crystal  space group  theory  result  experiment
simple cubic bismuth  -  r²SCAN  density 10.08 g/cm³; cohesive energy 2.21 eV/atom; states at Fermi level 0.535 per eV per atom  Bi (R-3m): cohesive energy = 2.15 eV per atom; Bi (rhombohedral, R-3m): density = 9.8 g/cm³ (298 K)
HgIn  R-3m  r²SCAN  density 10.12 g/cm³; energy above competing phases 0 meV/atom; cohesive energy 1.45 eV/atom; states at Fermi level 0.43 per eV per atom  -
Ta2MoH2  C2/c  r²SCAN  density 13.51 g/cm³; energy above competing phases 28 meV/atom; cohesive energy 5.40 eV/atom; states at Fermi level 0.29 per eV per atom  -
Y3Ru  Pnma  r²SCAN  density 5.69 g/cm³; energy above competing phases -11 meV/atom; cohesive energy 4.96 eV/atom; states at Fermi level 0.65 per eV per atom  -
PdAg2Au  P4/mmm  GGA-PBE  density 12.59 g/cm³; energy above competing phases -29 meV/atom; cohesive energy 3.04 eV/atom; states at Fermi level 0.31 per eV per atom  -
LuZn4  I4/mmm  r²SCAN  density 8.50 g/cm³; energy above competing phases 36 meV/atom; cohesive energy 2.33 eV/atom; states at Fermi level 0.44 per eV per atom  -
double perovskite cesium sodium bismuth chloride  -  r2SCAN+rVV10  density 3.78 g/cm³; energy above competing phases -12 meV/atom; cohesive energy 3.25 eV/atom  -
LiMg2Ir  Fm-3m  r²SCAN  density 6.54 g/cm³; energy above competing phases -53 meV/atom; cohesive energy 3.38 eV/atom; states at Fermi level 0.31 per eV per atom  -
CsCuO2  Cmcm  r²SCAN  density 4.33 g/cm³; energy above competing phases -78 meV/atom; cohesive energy 3.71 eV/atom  -
Ti(SeO3)2  P-3  r2SCAN+D4  density 3.95 g/cm³  -
LiSnBi  F-43m  r²SCAN  density 7.19 g/cm³; energy above competing phases 117 meV/atom; cohesive energy 2.54 eV/atom; states at Fermi level 0.11 per eV per atom  -
BiMgSe2I  C2/m  r2SCAN+rVV10  density 6.15 g/cm³; energy above competing phases -9 meV/atom; cohesive energy 3.14 eV/atom  -